Computed values

DFT-LDA predicts that LiRh2Al (space group Fm-3m, cubic) (in the MnRh2Al lattice) (remark: without LO-TO splitting) has a maximum zone-center phonon frequency (no LO-TO splitting) of 437 cm^-1.
DFT-LDA predicts that TiIr2Al (space group I4/mmm, tetragonal) (remark: without LO-TO splitting) has a maximum zone-center phonon frequency (no LO-TO splitting) of 357 cm^-1.